First-principles data

With SCAN, we obtain for cubic NaLaAuP (#216) a computed minimum direct band gap of 0.945 eV.